Simulation summary

cinnabar-type mercury(II) selenide by r2SCAN+rVV10 → electron effective mass m* 0.49 m_e; vs experiment: HgSe (F-43m): electron mass = 0.03 m_e (density-of-states)
Mn3OF5 (P-1) by r2SCAN+U → electron effective mass m* 4.70 m_e
Rb3V(PO4)2 (P-3m1) by r2SCAN+U → electron effective mass m* 5.10 m_e
ScPuO3 (Pnma) by r2SCAN → electron effective mass m* 4.20 m_e
Rb2SrP2O6 (C2/m) by r2SCAN → electron effective mass m* 0.62 m_e
(NH4)4HgBr6 (P4/mnc) by r2SCAN+rVV10 → electron effective mass m* 0.46 m_e
Ba2CuO3 (Immm) by r2SCAN → electron effective mass m* 1.20 m_e
BaGe7P12 (R-3) by r2SCAN → electron effective mass m* 0.83 m_e
Sn3S4 (C2/m) by r2SCAN+rVV10 → electron effective mass m* 0.20 m_e
SrAcVO4 (I4mm) by r2SCAN+U → electron effective mass m* 0.88 m_e
Na2NiOsO6 (P21/c) by r2SCAN+U → electron effective mass m* 2.70 m_e
TeSe4 (Cc) by r2SCAN+rVV10 → electron effective mass m* 1.50 m_e